First-principles data

Q: What does DFT (r2SCAN) give for Ti2Nb3Ru5 in P4/mmm (at 2.5 GPa)?
A: The calculated E_g is 0.00 eV.

Q: What does PET-OMAD-S (machine-learned potential) give for imiterite (Ag2HgS2) in P2_1/c?
A: The ΔH_f is -0.10 eV per atom.

Q: What does hybrid DFT (HSE06) give for NiCuGaAl in F-43m?
A: The average DOS within approximately ±0.2 eV of the Fermi level is 0.175 states/eV per atom, the average v_F is 13.90 10⁵ m/s, the VRH shear modulus G is 51.62 GPa, the VRH-averaged elastic modulus E is 138.5 GPa, the C11 is 170.4 GPa and the C12 is 133.6 GPa.

Q: What does HSE06+D3(BJ) give for VS2 in Pa-3?
A: The maximum local spin moment is 2.566 μB.

Task: estimate the r2SCAN+D3(BJ) result for ordered MgSe0.125Te0.875 in Fmm2 (+1.5% biaxial strain in the (100) plane).
Answer: average electron effective mass 0.21 m_e

Q: What does DFT (PBEsol) give for Ti2TaMoNi2 in P4mm?
A: The C33 is 311.1 GPa, the C44 is 14.96 GPa, the Poisson's ratio from the Hill-averaged bulk and shear moduli is 0.411, the polycrystalline P-wave velocity is 4.901 km s⁻¹, the transverse sound velocity v_t of the polycrystalline aggregate is 1.905 km s⁻¹ and the elastic-constant Debye temperature T_D is 265.7 K.

Task: estimate the MACE-MPA-0 (machine-learned potential) result for KLaTi2O6 in Fm-3m.
Answer: compression modulus 182 GPa

Task: estimate the DFT (r2SCAN) result for Nb6GeSb in Pm-3.
Answer: ΔH_f -0.34 eV per atom